Relaxed structures from a DFT study of these cases:
- rutile TiO2 with 1 La for Ti and 1 P for Ti in 16 formula units; lowest arrangement found, stress-free
- anatase TiO2 with 1 La for Ti and 1 P for Ti in 16 formula units; lowest arrangement found, stress-free
- α-PbO2-type TiO2 with 1 La for Ti and 1 P for Ti in 16 formula units; lowest arrangement found, stress-free

They can include metastable forms, forms that only their symmetry keeps from distorting, and reference structures, such as a clean host or a free molecule. Many lattices were held, and may come from another functional. Learned potentials proposed many of the starting structures, and made any amorphous part.

A crystal, started in the rutile structure (1 La, 32 O, 1 P and 14 Ti atoms), loosely relaxed in PBEsol with the lattice free:
48
Lattice="4.7099 4.8032 6.0779 4.6361 4.6832 -5.9279 -4.6122 4.5856 -5.985" pbc="T T T"
O 0.919 8.357 -10.358
O 1.643 10.617 -8.947
P 2.355 6.252 -7.715
O 0.801 8.567 -7.391
O 3.75 10.395 -6.989
O 1.61 6.229 -6.357
Ti -4.441 4.611 -5.874
Ti 4.709 9.388 -5.753
O 3.347 12.646 -5.836
O 3.375 8.073 -5.64
O -0.808 5.773 -4.864
O 1.045 3.83 -4.706
Ti 2.461 7.047 -4.581
O 3.732 5.61 -4.49
O 0.954 8.454 -4.465
O 5.649 8.484 -4.288
O 3.856 10.392 -4.254
La -0.359 4.605 -2.957
O 3.24 7.945 -2.967
Ti 0.296 9.369 -3.004
O 3.166 3.335 -2.909
O 1.472 6.214 -2.945
O -1.261 7.793 -2.91
Ti 4.534 9.323 -2.858
Ti 4.74 4.803 -2.84
O 6.14 10.576 -2.793
O -1.758 2.82 -2.528
Ti 2.261 6.996 -1.601
O 3.774 5.791 -1.451
O 3.753 10.292 -1.452
O 5.568 8.444 -1.417
O 1.03 8.531 -1.413
Ti 2.35 2.503 -1.327
O 0.955 3.772 -1.208
Ti 7.096 7.219 -1.238
O 1.386 1.421 0.006
O 3.21 3.375 0.018
Ti 4.761 4.917 0.027
Ti 4.646 9.375 0.029
O 1.52 6.177 0.086
O 6.063 6.235 0.134
O 3.322 8.036 0.348
Ti 2.363 6.963 1.463
Ti 2.41 2.511 1.627
O 3.762 5.661 1.652
Ti 7.059 7.281 1.722
O 6.032 6.3 3.055
O 3.698 5.499 4.509

A crystal, started in the rutile structure (1 La, 32 O, 1 P and 14 Ti atoms), loosely relaxed in PBEsol with the lattice free:
48
Lattice="4.7171 4.7302 6.0462 4.6884 4.6589 -5.9691 -4.6243 4.566 -5.9912" pbc="T T T"
O 1.021 8.394 -10.338
O 1.636 10.648 -8.965
Ti 2.385 11.543 -7.507
O 0.972 8.48 -7.303
P 2.165 7.511 -7.044
O 1.586 6.293 -6.263
O -3.141 6.016 -5.999
O 3.183 8.029 -5.99
O 3.472 12.545 -5.92
O 1.136 3.881 -4.917
O -0.819 5.673 -4.798
O 3.801 5.625 -4.473
O 5.537 8.331 -4.451
O 0.955 8.43 -4.445
O 3.709 10.205 -4.432
Ti 2.257 6.986 -4.286
O 5.934 10.59 -3.197
La -0.073 4.308 -3.05
Ti 4.555 4.732 -3.044
O 3.249 7.883 -2.981
Ti 4.67 9.233 -3.006
O 3.265 3.389 -2.947
O 1.53 6.137 -2.918
O -1.832 2.829 -2.459
Ti 2.319 2.351 -1.571
O 5.62 8.431 -1.567
O 3.78 10.273 -1.567
O 1.075 8.414 -1.471
O 3.842 5.661 -1.447
O -0.887 5.635 -1.28
Ti 2.476 7.096 -1.35
O 1.041 3.764 -1.147
Ti 4.698 9.366 -0.11
O 6.125 6.235 0.041
O 3.352 7.977 0.043
O 3.267 3.415 0.083
Ti 0.088 4.778 0.068
O 1.482 6.154 0.074
Ti 4.495 4.795 0.165
Ti 2.314 2.316 1.4
Ti 7.063 7.068 1.411
O 3.8 5.727 1.646
Ti 2.149 6.9 1.695
O 3.294 3.307 3.035
O 6.042 6.505 3.027
Ti 4.573 4.628 3.115
O 3.926 5.517 4.583
Ti 4.686 4.716 5.985

A crystal, started in the rutile structure (1 La, 32 O, 1 P and 14 Ti atoms), loosely relaxed in PBEsol with the lattice free:
48
Lattice="4.6944 4.6509 5.8988 4.7605 4.7439 -6.0216 -4.6306 4.68 -5.9706" pbc="T T T"
O 1.118 8.442 -10.489
Ti 0.201 9.45 -8.981
O 1.569 10.839 -8.999
O -1.241 8.03 -8.914
O 1.235 8.397 -7.858
Ti 2.554 7.125 -7.627
Ti 2.473 11.673 -7.463
O 3.464 12.693 -6.136
O 3.18 7.959 -5.995
O 1.397 6.262 -5.934
O -1.489 7.786 -5.919
La 0.484 9.033 -5.816
O 3.927 5.558 -4.594
O 5.589 8.421 -4.57
O 3.949 10.345 -4.556
O 1.046 3.903 -4.504
Ti 2.655 6.783 -4.538
O -0.909 5.568 -4.423
O 0.688 8.613 -3.562
Ti 0.065 4.752 -3.052
O 3.345 7.868 -3.091
Ti 4.824 9.497 -3.087
O -1.28 3.165 -3.002
O 1.584 6.04 -3.019
O 6.218 10.728 -2.988
Ti 2.598 6.95 -1.668
Ti 2.318 2.357 -1.589
O 3.948 5.571 -1.608
O 3.821 10.228 -1.575
O 0.916 3.743 -1.493
O -0.834 5.601 -1.528
O 5.647 8.485 -1.517
O 1.237 8.169 -1.217
O 1.365 1.369 -0.082
Ti 0.24 9.08 -0.149
Ti 4.837 9.394 -0.14
Ti 0.187 4.736 -0.022
O 1.584 5.943 0.006
O 6.314 6.3 -0.038
O 3.47 7.788 0.021
Ti 2.182 2.204 1.335
Ti 2.441 7.062 1.323
Ti 7.189 7.192 1.486
O 3.593 5.473 1.699
O 6.295 6.306 2.797
P 4.01 4.549 2.869
O 3.02 3.355 2.977
O 3.925 5.359 4.202

A crystal, started in the rutile structure (1 La, 32 O, 1 P and 14 Ti atoms), relaxed in PBEsol with the lattice free:
48
Lattice="4.8196 4.7329 6.0675 4.706 4.6629 -5.9254 -4.6932 4.5365 -6.0134" pbc="T T T"
O 0.967 8.293 -10.368
O 1.712 10.558 -8.954
P 1.682 6.941 -7.751
Ti -2.355 6.819 -7.561
O 0.838 8.226 -7.52
Ti 2.447 11.445 -7.496
O 1.661 6.197 -6.394
O -3.142 5.962 -5.971
O 1.586 10.674 -5.928
O 3.532 12.485 -5.931
O 3.508 8.005 -5.699
O 1.201 3.831 -4.888
O -0.728 5.679 -4.782
Ti -2.245 6.807 -4.596
Ti 2.498 7.079 -4.645
Ti 2.499 11.563 -4.567
O 3.853 5.559 -4.526
O 1.026 8.334 -4.537
O 5.805 8.452 -4.304
O 3.913 10.25 -4.336
Ti 4.541 4.671 -3.053
O 3.254 3.352 -2.955
La -0.052 4.268 -3.02
O 1.637 6.057 -2.998
O 3.361 7.848 -3.011
O -1.25 7.773 -2.935
Ti 0.031 9.104 -2.908
Ti 4.727 9.158 -2.944
O 6.002 10.751 -2.83
O -1.773 2.791 -2.579
Ti 2.405 6.853 -1.663
O 3.965 5.635 -1.456
O 1.182 8.33 -1.49
O 5.702 8.351 -1.503
O 3.85 10.175 -1.471
O -0.806 5.58 -1.242
O 1.131 3.72 -1.145
O 3.363 3.354 0.046
O 1.617 6.116 0.049
Ti 0.127 9.16 -0.043
Ti 4.817 9.272 -0.038
Ti 0.143 4.686 0.107
Ti 4.62 4.685 0.147
O 3.492 7.955 0.375
Ti 2.392 6.978 1.435
O 3.871 5.569 1.619
O 6.192 6.415 3.041
O 4.097 5.465 4.544

A crystal, started in the rutile structure (1 La, 32 O, 1 P and 14 Ti atoms), relaxed in r2SCAN+rVV10 with the lattice free:
48
Lattice="4.7862 4.6971 6.0747 4.6861 4.6436 -5.955 -4.6852 4.543 -6.0329" pbc="T T T"
O 0.956 8.277 -10.414
O 1.681 10.526 -8.999
P 1.66 6.927 -7.782
Ti -2.352 6.811 -7.583
O 0.82 8.203 -7.552
Ti 2.43 11.415 -7.529
O 1.628 6.176 -6.436
O -3.147 5.952 -5.989
O 1.55 10.636 -5.963
O 3.499 12.438 -5.975
O 3.469 7.958 -5.742
O 1.201 3.825 -4.918
O -0.731 5.676 -4.809
Ti 2.462 7.05 -4.663
Ti -2.237 6.808 -4.607
O 1.005 8.312 -4.558
Ti 2.483 11.528 -4.594
O 3.828 5.536 -4.542
O 3.878 10.21 -4.375
O 5.772 8.418 -4.34
Ti 4.535 4.664 -3.068
O 3.237 3.335 -2.978
La -0.058 4.25 -3.043
O 1.616 6.045 -3.003
O -1.258 7.755 -2.96
O 3.333 7.82 -3.041
Ti 4.698 9.118 -2.971
Ti 0.024 9.107 -2.922
O 5.951 10.714 -2.855
O -1.779 2.788 -2.565
Ti 2.385 6.84 -1.665
O 3.939 5.615 -1.472
O 1.164 8.319 -1.505
O 5.666 8.312 -1.529
O 3.809 10.13 -1.497
O -0.826 5.558 -1.255
O 1.116 3.696 -1.157
Ti 0.115 9.153 -0.05
Ti 4.788 9.232 -0.059
O 3.346 3.336 0.03
O 1.585 6.089 0.035
Ti 0.117 4.649 0.096
Ti 4.609 4.674 0.137
O 3.451 7.912 0.338
Ti 2.355 6.942 1.424
O 3.839 5.548 1.613
O 6.148 6.353 3.034
O 4.059 5.435 4.555

A crystal, started in the rutile structure (1 La, 32 O, 1 P and 14 Ti atoms), relaxed in LDA with the lattice free:
48
Lattice="4.7208 4.6368 6.0015 4.6354 4.593 -5.9008 -4.6441 4.517 -5.9672" pbc="T T T"
O 0.937 8.209 -10.305
O 1.608 10.429 -8.917
P 1.638 6.867 -7.701
Ti -2.323 6.77 -7.504
O 0.8 8.144 -7.469
Ti 2.39 11.307 -7.457
O 1.587 6.105 -6.357
O -3.13 5.895 -5.926
O 1.503 10.527 -5.907
O 3.443 12.305 -5.938
Ti 4.724 9.19 -5.809
O 3.405 7.87 -5.685
O 1.201 3.788 -4.882
O -0.728 5.622 -4.751
Ti -2.219 6.762 -4.556
Ti 2.401 6.96 -4.604
O 3.771 5.476 -4.507
O 0.971 8.234 -4.509
Ti 2.448 11.425 -4.543
O 5.704 8.321 -4.313
O 3.816 10.104 -4.339
Ti 4.512 4.643 -3.05
O 3.2 3.294 -2.951
La -0.03 4.199 -3.021
O 1.583 5.98 -2.976
O 3.278 7.738 -3.014
Ti 4.64 9.017 -2.955
O -1.271 7.685 -2.938
Ti 0.012 9.045 -2.901
O 5.87 10.597 -2.854
O -1.752 2.78 -2.547
Ti 2.351 6.775 -1.636
O 3.884 5.56 -1.46
O 1.134 8.25 -1.503
O 5.603 8.22 -1.528
O 3.757 10.033 -1.498
O -0.839 5.49 -1.261
O 1.096 3.65 -1.137
Ti 0.109 9.078 -0.059
Ti 4.732 9.153 -0.081
O 3.304 3.286 0.016
O 1.54 6.03 0.026
Ti 4.57 4.636 0.126
O 3.396 7.832 0.306
Ti 2.323 6.873 1.402
O 3.781 5.493 1.587
O 6.05 6.272 2.987
O 3.98 5.374 4.5

A crystal, started in the columbite structure (1 La, 32 O, 1 P and 14 Ti atoms), loosely relaxed in PBEsol with the lattice free:
48
Lattice="4.6024 5.538 0.0125 4.6362 -5.566 0.0055 -0.0195 -0.0062 -9.8858" pbc="T T T"
O 3.538 -3.522 -9.575
O 8.195 -0.8 -9.438
O 3.453 1.925 -9.447
La 2.497 -1.513 -8.685
Ti 4.859 0.933 -8.655
Ti 4.569 -4.681 -8.628
Ti 6.937 -1.909 -8.598
O 5.867 -3.545 -7.755
O 5.605 -0.78 -7.824
O 5.865 2.051 -7.692
O 0.788 -0.591 -7.599
O 3.487 0.465 -7.116
O 8.035 0.548 -6.965
O 3.284 3.299 -6.941
O 3.498 -2.298 -6.734
Ti 2.276 1.625 -6.254
Ti 4.678 -1.056 -6.071
Ti 7 1.767 -6.124
Ti 4.444 4.515 -6.109
O 1.013 0.633 -5.289
O 5.651 0.594 -5.304
O 5.79 3.382 -5.319
O 5.861 -2.172 -5.226
O 3.331 -3.5 -4.455
O 3.545 -0.665 -4.547
O 3.324 2.111 -4.547
O 8.089 -0.724 -4.429
Ti 2.207 -1.802 -3.836
Ti 4.651 1.056 -3.822
Ti 4.637 -4.597 -3.657
Ti 6.961 -1.987 -3.651
O 1.03 -0.712 -2.91
O 5.897 2.053 -2.918
O 5.896 -3.526 -2.793
O 5.528 -0.737 -2.614
O 3.406 -2.027 -2.17
O 3.54 0.561 -2.208
O 8.246 0.604 -2.037
O 3.338 3.35 -2.05
P 4.229 -0.777 -1.748
Ti 6.996 1.783 -1.254
Ti 4.621 4.519 -1.225
Ti 2.255 1.871 -1.05
O 5.828 3.335 -0.636
O 6.051 -2.368 -0.25
O 1.16 0.451 -0.261
O 4.158 -0.7 -0.23
O 6.01 0.784 -0.229

A crystal, started in the columbite structure (1 La, 32 O, 1 P and 14 Ti atoms), loosely relaxed in PBEsol with the lattice free:
48
Lattice="4.6966 5.6208 0.0301 4.5262 -5.4797 0.1049 -0.1456 0.0674 -9.9156" pbc="T T T"
O 3.128 -3.309 -9.461
O 3.395 -0.507 -9.42
O 8.008 -0.355 -9.431
O 3.162 2.229 -9.441
Ti 2.138 -1.641 -8.712
Ti 4.511 1.082 -8.717
Ti 4.259 -4.489 -8.572
Ti 6.839 -1.563 -8.646
O 5.549 -0.436 -7.967
O 0.872 -0.522 -7.879
O 5.588 2.194 -7.724
O 5.586 -3.289 -7.489
O 2.938 -2.134 -7.166
O 3.35 3.76 -7.198
O 8.033 0.871 -6.924
O 3.16 1.012 -6.779
P 1.858 1.658 -6.325
Ti 6.672 2.01 -6.177
Ti 4.536 4.675 -6.23
La 4.566 -1.151 -5.999
O 0.984 0.662 -5.485
O 6.33 -2.556 -5.288
O 5.854 3.595 -5.292
O 5.695 0.816 -5.17
O 3.388 -3.212 -4.563
O 8.117 -0.476 -4.443
O 3.349 -0.455 -4.178
O 3.722 2.307 -4.106
Ti 2.24 -1.768 -3.672
Ti 4.504 -4.414 -3.564
Ti 7.146 -1.791 -3.542
Ti 4.707 1 -3.511
O 0.946 -0.621 -2.886
O 5.826 -3.411 -2.759
O 5.643 -0.713 -2.795
O 5.987 2.201 -2.749
O 3.3 -2.05 -1.977
O 8.197 0.852 -1.992
O 3.616 0.728 -1.866
O 3.403 3.564 -1.933
Ti 4.572 -0.95 -1.235
Ti 4.704 4.7 -1.25
Ti 2.27 1.822 -1.149
Ti 6.904 1.974 -1.148
O 1.043 0.69 -0.373
O 5.875 3.544 -0.365
O 5.81 -2.031 -0.299
O 5.667 0.81 -0.337

A crystal, started in the columbite structure (1 La, 32 O, 1 P and 14 Ti atoms), loosely relaxed in PBEsol with the lattice free:
48
Lattice="4.6478 5.5498 -0.0112 4.6377 -5.5416 0.0088 0.0029 0.0178 -9.833" pbc="T T T"
O 3.24 -3.407 -9.719
O 8.181 -0.591 -9.441
O 3.37 2.144 -9.382
O 3.563 -0.71 -9.321
Ti 2.293 -1.793 -8.572
Ti 6.97 -1.733 -8.638
Ti 4.65 1.032 -8.56
Ti 4.748 -4.711 -8.517
O 5.833 -3.4 -7.795
O 5.671 -0.682 -7.777
O 5.933 2.15 -7.751
O 1.035 -0.614 -7.69
O 3.345 -2.112 -6.962
O 8.247 0.645 -6.959
O 3.357 3.467 -6.994
O 3.559 0.686 -6.936
Ti 4.657 -0.958 -6.195
Ti 2.299 1.821 -6.226
Ti 7.012 1.798 -6.162
Ti 4.56 4.524 -6.064
O 5.83 0.59 -5.531
O 5.763 -2.067 -5.273
O 1.04 0.643 -5.327
O 5.855 3.364 -5.136
O 3.155 2.297 -4.699
O 3.539 -0.653 -4.53
O 8.242 -0.627 -4.474
O 3.325 -3.449 -4.418
Ti 4.745 -4.567 -3.768
Ti 6.891 -1.813 -3.674
Ti 2.429 -1.715 -3.686
La 4.804 1.305 -3.568
O 5.962 -3.478 -2.866
O 1.065 -0.671 -2.84
O 5.814 -0.706 -2.698
O 6.348 2.253 -2.156
O 3.477 3.312 -2.135
O 3.708 -2.173 -2.039
O 8.338 0.789 -1.997
O 3.459 0.519 -1.81
P 3.047 -3.46 -1.422
Ti 2.34 1.788 -1.175
Ti 4.666 4.568 -1.22
Ti 4.81 -0.786 -1.015
O 5.961 -2.129 -0.362
O 1.024 0.702 -0.344
O 5.61 0.612 -0.226
O 5.744 3.657 -0.199

A crystal, started in the columbite structure (1 La, 32 O, 1 P and 14 Ti atoms), loosely relaxed in PBEsol with the lattice free:
48
Lattice="4.5462 5.5132 0.144 4.634 -5.5861 -0.0207 -0.1335 -0.1478 -9.9589" pbc="T T T"
O 3.21 -3.589 -9.559
O 3.339 -0.9 -9.482
O 8.025 -0.807 -9.465
O 3.131 1.957 -9.497
Ti 4.527 -4.644 -8.792
Ti 1.931 -1.958 -8.807
Ti 4.22 0.67 -8.813
Ti 6.809 -1.958 -8.618
O 5.574 -0.799 -8.053
O 5.599 1.725 -7.952
O 0.884 -0.749 -7.864
O 5.645 -3.497 -7.767
O 7.811 0.482 -7.062
O 3.334 0.589 -7.105
O 2.664 -2.686 -7.013
O 3.24 3.356 -6.98
P 6.583 1.39 -6.75
La 4.356 -1.413 -6.169
Ti 2.344 1.792 -6.106
Ti 4.492 4.561 -5.97
O 5.813 0.871 -5.558
O 0.913 0.73 -5.423
O 6.115 -2.275 -5.161
O 5.671 3.648 -5.052
O 3.448 2.089 -4.505
O 3.534 -3.179 -4.387
O 8.082 -0.581 -4.409
O 3.405 -0.499 -4.273
Ti 4.551 -4.491 -3.803
Ti 2.225 -1.78 -3.632
Ti 6.907 -1.821 -3.607
Ti 4.501 0.963 -3.532
O 5.611 -0.684 -2.855
O 5.897 -3.461 -2.82
O 1.032 -0.605 -2.78
O 5.845 2.076 -2.742
O 3.547 0.723 -1.972
O 3.323 3.439 -1.953
O 3.3 -2.076 -1.944
O 8.109 0.645 -1.944
Ti 4.639 -1.042 -1.209
Ti 2.239 1.876 -1.222
Ti 6.864 1.757 -1.128
Ti 4.487 4.642 -1.143
O 5.845 -2.137 -0.38
O 5.561 0.624 -0.404
O 1.038 0.712 -0.348
O 5.709 3.399 -0.246

A crystal, started in the columbite structure (1 La, 32 O, 1 P and 14 Ti atoms), relaxed in PBEsol with the lattice free:
48
Lattice="4.5701 5.5733 -0.0067 4.597 -5.5956 -0.0434 0.0542 -0.0328 -9.8372" pbc="T T T"
O 3.536 -3.513 -9.533
O 8.142 -0.79 -9.464
O 3.358 2.068 -9.45
La 2.517 -1.5 -8.677
Ti 4.796 1.007 -8.674
Ti 4.565 -4.688 -8.62
Ti 6.92 -1.886 -8.601
O 5.551 -0.757 -7.884
O 5.845 -3.499 -7.84
O 5.794 2.111 -7.689
O 0.826 -0.552 -7.578
O 3.47 0.527 -7.122
O 8.001 0.627 -6.985
O 3.275 3.418 -6.989
O 3.472 -2.25 -6.701
Ti 2.271 1.684 -6.235
Ti 4.648 -1.001 -6.092
Ti 6.908 1.791 -6.119
Ti 4.497 4.604 -6.074
O 5.867 -2.155 -5.333
O 5.612 0.631 -5.3
O 1.03 0.673 -5.297
O 5.809 3.481 -5.281
O 3.361 2.13 -4.599
O 3.322 -3.501 -4.459
O 3.561 -0.682 -4.491
O 8.076 -0.683 -4.493
Ti 7.007 -2.07 -3.792
Ti 4.573 -4.623 -3.688
Ti 2.262 -1.812 -3.745
Ti 4.612 0.926 -3.658
O 5.818 -3.468 -2.917
O 1.073 -0.69 -2.878
O 5.877 2.074 -2.923
O 5.477 -0.691 -2.577
O 3.388 0.862 -2.276
O 3.537 -2.183 -2.073
O 8.179 0.623 -2.086
O 3.284 3.465 -2.068
P 4.702 -1.373 -1.401
Ti 6.919 1.796 -1.28
Ti 2.299 1.75 -1.216
Ti 4.563 4.574 -1.25
O 5.761 3.368 -0.67
O 5.741 -2.222 -0.588
O 3.991 -0.529 -0.326
O 1.121 0.509 -0.276
O 5.93 0.819 -0.222

A crystal, started in the columbite structure (1 La, 32 O, 1 P and 14 Ti atoms), loosely relaxed in r2SCAN+rVV10 with the lattice free:
48
Lattice="4.5698 5.5789 -0.0064 4.5889 -5.5947 -0.039 0.0489 -0.0291 -9.8489" pbc="T T T"
O 3.533 -3.511 -9.543
O 8.127 -0.783 -9.472
O 3.354 2.071 -9.462
La 2.525 -1.483 -8.689
Ti 4.799 1.017 -8.684
Ti 4.551 -4.681 -8.623
Ti 6.91 -1.885 -8.612
O 5.536 -0.752 -7.895
O 5.828 -3.493 -7.84
O 5.783 2.122 -7.695
O 0.821 -0.551 -7.582
O 3.463 0.54 -7.119
O 7.981 0.63 -6.992
O 3.268 3.422 -6.999
O 3.469 -2.25 -6.705
Ti 2.266 1.697 -6.231
Ti 4.64 -0.998 -6.094
Ti 6.899 1.802 -6.119
Ti 4.493 4.609 -6.086
O 5.85 -2.155 -5.328
O 5.609 0.633 -5.301
O 1.025 0.671 -5.299
O 5.8 3.484 -5.283
O 3.354 2.152 -4.597
O 3.318 -3.493 -4.461
O 3.551 -0.669 -4.496
O 8.054 -0.671 -4.495
Ti 6.977 -2.023 -3.774
Ti 4.569 -4.617 -3.687
Ti 2.261 -1.806 -3.748
Ti 4.59 0.957 -3.671
O 5.807 -3.467 -2.914
O 1.072 -0.687 -2.878
O 5.864 2.083 -2.92
O 5.481 -0.707 -2.581
O 3.383 0.85 -2.28
O 3.541 -2.18 -2.073
O 8.165 0.623 -2.086
O 3.289 3.457 -2.073
P 4.703 -1.377 -1.407
Ti 6.913 1.802 -1.28
Ti 4.561 4.574 -1.251
Ti 2.3 1.745 -1.221
O 5.754 3.37 -0.663
O 5.731 -2.222 -0.591
O 4.001 -0.529 -0.344
O 1.123 0.506 -0.278
O 5.932 0.818 -0.223

A crystal, started in the columbite structure (1 La, 32 O, 1 P and 14 Ti atoms), loosely relaxed in LDA with the lattice free:
48
Lattice="4.5393 5.5112 -0.0099 4.555 -5.5241 -0.0388 0.0527 -0.0257 -9.76" pbc="T T T"
O 3.511 -3.452 -9.465
O 8.084 -0.767 -9.383
O 3.33 2.052 -9.374
La 2.503 -1.462 -8.613
Ti 4.76 1 -8.612
Ti 4.515 -4.626 -8.539
Ti 6.86 -1.866 -8.541
O 5.794 -3.446 -7.775
O 5.499 -0.743 -7.827
O 5.754 2.105 -7.634
O 0.823 -0.544 -7.512
O 3.452 0.534 -7.065
O 7.937 0.622 -6.93
O 3.25 3.379 -6.934
O 3.44 -2.219 -6.647
Ti 2.252 1.688 -6.17
Ti 4.611 -0.967 -6.051
Ti 6.849 1.798 -6.076
Ti 4.457 4.555 -6.029
O 5.818 -2.131 -5.296
O 5.571 0.628 -5.263
O 1.017 0.664 -5.25
O 5.763 3.44 -5.24
O 3.325 2.127 -4.554
O 3.533 -0.66 -4.462
O 3.289 -3.445 -4.417
O 7.999 -0.653 -4.448
Ti 4.534 -4.567 -3.655
Ti 6.908 -1.986 -3.731
Ti 2.25 -1.79 -3.71
Ti 4.557 0.952 -3.654
O 5.768 -3.416 -2.881
O 1.057 -0.677 -2.852
O 5.831 2.062 -2.901
O 5.456 -0.694 -2.58
O 3.359 0.823 -2.27
O 3.506 -2.147 -2.059
O 8.114 0.617 -2.065
O 3.263 3.411 -2.048
P 4.673 -1.348 -1.396
Ti 6.86 1.783 -1.27
Ti 2.284 1.719 -1.214
Ti 4.53 4.53 -1.238
O 5.719 3.319 -0.662
O 5.702 -2.19 -0.577
O 3.969 -0.5 -0.328
O 1.116 0.495 -0.271
O 5.907 0.785 -0.213
